TiSnO<sub>4</sub> (I-4m2, no. 119); M08-HX; calculated band gap E<sub>g</sub> 7.4 eV
Mn<sub>2</sub>Cd<sub>2</sub>SSe<sub>3</sub> (R3m, no. 160); TASK (remark: not the ground state); magnetic moment per atom 1.2 Bohr magnetons per atom
Ti<sub>2</sub>WAl<sub>3</sub> (R-3m, no. 166); SevenNet-l3i5 (machine-learned potential); arithmetic mean of the Voigt and Reuss shear moduli 57.19 GPa; Young's modulus (Voigt–Reuss–Hill average) 145.5 GPa; elastic stiffness constant C<sub>11</sub> 200.5 GPa; elastic stiffness constant C<sub>12</sub> 93.02 GPa; elastic stiffness constant C<sub>13</sub> 58.56 GPa; elastic stiffness constant C<sub>33</sub> 153.0 GPa
VAgSi<sub>2</sub> (P4/mmm, no. 123); PET-OMAD-S (machine-learned potential); lowest zone-center optical phonon frequency (negative if imaginary) -72.82 1/cm
Ta<sub>2</sub>CrMn<sub>2</sub>Co (C2/m, no. 12); PET-OMat-S (machine-learned potential); formation energy per atom -0.2 eV atom⁻¹
BaLaRuO<sub>4</sub> (I4mm, no. 107); optB88-vdW; N(E) within ~0.2 eV of E<sub>F</sub> 0.456 states/eV per atom; spin polarization around the Fermi energy -31.85 %; maximum local spin moment 0.452 μB
Si<sub>5</sub>C (I-4m2, no. 119), +2.25% biaxial strain in the (001) plane; PET-OMAD-S (machine-learned potential); cell volume per atom 17 A^3/atom
BeZnPb<sub>2</sub>SbPAs<sub>2</sub> (P1, no. 1); r²SCAN; cell volume per atom 26 A^3/atom
CsCdTlCl<sub>6</sub> (P312, no. 149), -1.5% biaxial strain in the (0001) plane; r²SCAN; lowest zone-center optical phonon frequency (negative if imaginary) 43.60 1/cm; ε<sub>∞</sub> (isotropic average) 2.764; n<sub>∞</sub> (orientational average) 1.663
AgAl4 (R-3m), +1% uniaxial strain along [11-20]; GGA-PBEsol; cell volume per atom 16 A^3/atom
Au4Al3 (I4/mmm), +3.6% shear strain between [110] and [001]; GGA-PBEsol (remark: without LO-TO splitting); maximum zone-center phonon frequency (no LO-TO splitting) 350 1/cm
wurtzite cadmium(II) selenide (P6<sub>3</sub>mc, no. 186); GW (G0W0@PBEsol); calculated lowest direct bandgap 1.220 eV; vs experiment: band gap = 1.74 eV (300 K)
PtCd3 (P4/mmm); TPSS; cell volume per atom 19 A^3/atom
KNaBaSn (F-43m); r²SCAN; formation energy per atom -0.4 eV atom⁻¹
TiSi<sub>3</sub>C<sub>4</sub> (R3m, no. 160); LAK; effective mass of electrons 0.81 mₑ
Sr3ZnMg3Si2 (P-62m); revTPSS; N(E) within ~0.2 eV of E<sub>F</sub> 0.749 states/eV per atom